- wurtzite Al0.67Sc0.33N with 16.7% B on the cation sublattice, (0001)-oriented film at +3% biaxial strain, single Al24Sc16B8N48 special quasirandom structure: HSE06 on r2SCAN+rVV10 geometries (remark: this method missed its lab check) calculated VBM–CBM gap (counting any defect levels) 3.1 eV
- rhombohedral LiNbO3 [R3c, no. 161], Sn-on-Nb substitution: DD-RSH-CAM d_min(Sn–O), q = +3 1.92 Å, Sn dopant offset from the lattice site at q = +3 0.32 Å, d_min(Sn–O), q = 0 1.99 Å, Sn dopant offset from the lattice site at q = 0 0.22 Å, d_min(Sn–O), q = -1 2.00 Å, Sn dopant offset from the lattice site at q = -1 0.09 Å